Calculated properties

compound & system & theory & remark & result \\
\hline
Hf0.5Zr0.5O2 with the monoclinic P21/c structure, K acceptors on 6.25% of the cation sublattice, O-site vacancies (4.69%) providing charge compensation & zero pressure, one Hf15Zr15K2O61 SQS & r²SCAN+rVV10 & not checked against measurements & shortest edge of the pseudocubic cell 5.106 Å; middle edge of the pseudocubic cell 5.224 Å; longest edge of the pseudocubic cell 5.304 Å \\
dissociative attachment of a free electron to NbF4Cl (gas phase, products NbF4⁻ and Cl) & - & CCSD(T)//ωB97X-D3(BJ) & not checked against measurements & thermochemical threshold energy at 0 K 1.88 eV \\
dissociative electron attachment to gas-phase YCl3(THF) yielding YCl3⁻ and tetrahydrofuran & thf: tetrahydrofuran & r²SCAN-D4//ωB97X-D3(BJ) & not checked against measurements & thermochemical threshold energy at 0 K -0.03 eV \\
interstitial Mn atom in OSG (SiCOH) with two methyl groups per three Si atoms & averaged over the lowest-energy site in each cell & r²SCAN+rVV10 on r²SCAN geometries & not checked against measurements; the glass is a bond-switching model & transition level above valence band (+2/+1) 2.85 eV; transition level above valence band (+1/0) 3.11 eV \\
monoclinic HfO2 & (Ca_Hf + V_O) complex, 3-fold Hf-coordinated O site, mean distance 2.08 Å, total magnetic moment 1 μB for q = -1 and 0 μB for q = -2, metastable configuration for q = -2 & HISS & the host also self-traps holes; such values missed their lab check & vertical emission energy if radiative (hole capture at charge -2) 4.64 eV \\
amorphous 1:3:2 indium-gallium-zinc oxide & O atom (bonded to 3 Ga and 1 Zn; 2.67 Å from the defect) at an O vacancy with one H 3.9 Å away (charge -1; as H on metal; the missing O was bonded to 1 Ga and 3 Zn; the metals nearest to the vacant site are Ga at 1.6 Å, Zn at 1.6 Å, Ga at 2.0 Å, Ga at 3.2 Å and Ga at 3.3 Å) & HSE06 on r²SCAN geometries & such values missed their lab check; a learned potential made the glass; it may ionize in a larger cell; metals trap two of the electrons, and in HSE06 such forms are almost never as stable as charge +1 & quadrupole coupling C_Q of ¹⁷O -2.35 MHz \\
bare (111)-oriented Rh & band of the wag of CH2 bonded to C and Rh (mixed with the rock of CH3 bonded to C; one mode per cell) at the reacting site after the step ZnEt2 → ZnEt* + Et*, slab model with a cell area of 1.0 nm² & DFT (PBEsol) & not checked against measurements; the product may have lower forms & infrared intensity (per cell, field normal to the surface) 0.4 km/mol \\
Ru(0001), with a quarter layer of O in hcp hollows (2×2) & C atom (in C2H6N; bonded to 3 H and N; C-N 1.47 Å) of the adsorbed product of the step Ti(NMe2)4 → Ti(NMe2)3* + NMe2*, coverage 0.99 per nm² & PBEsol ΔSCF on r²SCAN+rVV10 geometries & not checked against measurements; the product may have lower forms & core-level C 1s binding-energy shift (relative to C bonded to 3 H and N in gaseous Ti(NMe2)4, a mean over 8 such atoms, after adding the adsorbate-free surface's work function) -0.27 eV \\
bare Ag(111) & O atom (in ClMoO2; bonded to Mo) of the adsorbed product of the step MoO2Cl2 → MoO2Cl* + Cl*, coverage 0.87 per nm² & r²SCAN on r²SCAN+rVV10 geometries & the product may have lower forms & Bader charge of O (ground state) -0.84 e; Bader charge of O (with the core hole, counting its charge) -0.62 e; adsorbate's gain of Bader electrons with the core hole (which overstates the charge transfer) 0.90 \\
gas-phase silylation TS for WBr5 + SiH2Cl2 → W(SiHCl2)Br4 + HBr & reaction path with 2S+1 = 2 & ωB97X-D3(BJ) & - & H-Br distance (forming bond) 1.49 Å; H-Br Mayer bond order (forming bond) 0.70 \\
bare (110)-oriented Mo & band of the symmetric Si-C stretch of CH3 bonded to Mo and Si (one mode per cell) at the reacting site after the step SiHMe3 → SiMe3* + H*, slab model with a cell area of 1.1 nm² & DFT (PBEsol) & the product may have lower forms & mean length of the stretching bonds 1.920 Å \\
monoclinic ZrO2 & Ir_Zr, spin magnetic moments of 1 and 0 μB in charge states -4 and -5, respectively & HISS & it has rearranged away from the named sites; one charge is never the lowest (negative U); this method missed its lab check & transition level above valence band (-4/-5) 5.22 eV; transition level below conduction band (-4/-5) 0.92 eV \\
(101)-oriented α-cristobalite SiO2 with 4.9 single surface silanol groups per square nanometer & etch step (*O)SiF3 + HCl(g) + H2O(g) → *OH + H2O(g) + SiClF3(g) (HCl breaking the last Si-O back bond, with H2O as the proton's relay; once the site has reacted with 2 HF), lateral cell size: 1.63 nm² & HSE06-D3(BJ)//r²SCAN+rVV10 & r2SCAN+rVV10 missed its lab check on barriers; a higher saddle may lie on the way; the saddle covers only a later part of the step; the saddle covers only part of the step; the saddle may be that of another motion & reverse barrier (from the adsorbed products) 0.34 eV \\
Zr_i in a-SiN:H ([H] = 20 at.%) & charge q = +2, E_F − E_VBM = E_g/2, mean of the per-cell minimum-energy sites & DD-PBE0 on r²SCAN geometries & not checked against measurements; the glass is a bond-switching model & solution energy (against a free Zr atom) -5.66 eV \\
amorphous 2:3:1 indium-gallium-zinc oxide & O atom (bonded to 3 In and 1 Zn; 3.23 Å from the defect) at an O vacancy (charge 0; the missing O was bonded to 1 In and 2 Ga; nearest metals In at 1.6 Å, Ga at 1.8 Å, Ga at 2.1 Å, In at 2.9 Å and In at 3.6 Å) & HSE06 on r²SCAN geometries & such values missed their lab check; a learned potential made the glass & quadrupole coupling C_Q of ¹⁷O -1.73 MHz \\
interstitial H in amorphous In-Ga-Zn oxide (In:Ga:Zn = 1:2:1) & 171-atom sample no. 5 & DD-PBE0 + transition-state theory with r²SCAN prefactors & a learned potential made the glass; the activation energy is too high, to judge by measurements; the highest saddle's energy is only estimated & log10 of the diffusivity's Arrhenius prefactor in cm²/s (charge +1, 100 to 400 °C) -1.5 \\
amorphous Ga-Zn-O with Ga:Zn = 5:1 & O atom (bonded to 2 Ga and 1 Zn; 3.50 Å from the defect) at an O vacancy holding two H (charge +2; as one H on metal and a hydroxyl; the missing O was bonded to 3 Ga; nearest metals Ga at 1.6 Å, Ga at 2.6 Å, Ga at 3.0 Å, Ga at 3.3 Å and Ga at 3.3 Å) & DFT (r2SCAN) & not checked against measurements; a learned potential made the glass; without the cell's charged background, about 0.2 eV higher per unit of positive charge; with the core hole its sign may differ & initial-state O 1s binding-energy shift (relative to its element's mean in the defect-free film) 0.09 eV; initial-state O 1s binding-energy shift (relative to the same atom without the defect) 0.06 eV \\
oxygen interstitial near the heterointerface of an amorphous Al2O3 film on amorphous In3GaZn2O8 & 2.7 Å into the amorphous In3GaZn2O8 from interface 1, bonded to 1 In + 1 O + 1 Zn at charge +1, bonded to 2 Ga + 1 In at charge -2 & TASK & one site in one model; the glass itself may hold the carrier; the defect moves or rebonds away from this site; not converged with the cell's size; its depth differs with its charge; the same calculation in HSE06 missed its lab check & transition level above valence band of amorphous In3GaZn2O8 (+1/0) 0.29 eV \\
c-BN & B_N, charge 0, spin 1, about Cs symmetry, nucleus: B with 3 N at 1.53 to 1.57 Å and 1 B at 1.66 Å, 1.66 Å from the atom with the most spin & hybrid DFT (HSE06) & the ground state is unsure; in a test radical the isotropic part was over 25% off the all-electron value & isotropic ¹¹B hyperfine coupling a 29.0 MHz; axial ¹¹B hyperfine coupling b (A∥ = a + 2b) 8.54 MHz \\
amorphous In-Ga oxide (In:Ga = 1:2) & Ga atom (bonded to 5 O at 1.86 to 2.09 Å), defect-free, quenched sample 4 & DFT (r2SCAN) & such values missed their lab check; a learned potential made the glass & quadrupole coupling C_Q of ⁷¹Ga 14.6 MHz; field-gradient asymmetry η 0.74 \\
clean (100)-oriented TiN surface & C atom (in C9H21O3Ti; bonded to H, O and 2 C; one of 3 alike) of the adsorbed product of the step Ti(OiPr)4 → Ti(OiPr)3* + OiPr*, adsorbate coverage of 0.86 per nm² & PBEsol ΔSCF on r²SCAN+rVV10 geometries & its lab check passed, but had no case like this; not fully relaxed in its magnetic state; the product may have lower forms; the hole is probably overscreened in this small cell & core-level C 1s binding energy (from the Fermi level, calibrated to one measured line) 287.66 eV \\
reaction iPr-amd* → CH3CH(CH3)NC(CH2)NCH(CH3)CH3* + H* on Co/Si-terminated CoSi2(110) & iPr-amd: N,N'-diisopropylacetamidinate & harmonic transition-state theory on optB88-vdW//rev-vdW-DF2 & the same calculation in rev-vdW-DF2 missed its lab check on barriers & log10 of the forward rate constant in s⁻¹ (200 °C) 2.0; log10 of the forward rate constant in s⁻¹ (300 °C) 3.8; log10 of the forward rate constant in s⁻¹ (400 °C) 5.1; log10 of the backward rate constant in s⁻¹ (300 °C, per site at unit coverages) 7.3 \\
single interstitial Mo atom in a-Al3O3N & charge: 0, configurational average over supercells & PBEsol on r²SCAN geometries & not checked against measurements; a learned potential made the glass & barrier to migrate 10 Å from its lowest site 3.27 eV \\
Cl/Si(111) at a coverage of one Cl on every top-layer Si atom & etch step (*Si)3SiCl + H2O(g) → (*Si)2SiCl(OH) + *SiH (H2O breaking the Si-Si back bond), lateral cell size: 1.15 nm² & r²SCAN+rVV10 & - & zero-point correction to the activation barrier (from the adsorbed state) -0.08 eV; zero-point correction to the transition-state energy (relative to the separated reactants) -0.06 eV; zero-point correction to the adsorption energy before reaction 0.02 eV; zero-point correction to the reaction energy (from the separated reactants to the product) 0.02 eV \\